{"compound": "NiY₂Ge", "space_group": "P2₁/m", "system": "(010)-oriented surface, 4.1 Å thick film", "method": "DFT-r2SCAN", "conduction band minimum below the vacuum level [eV]": 2.86}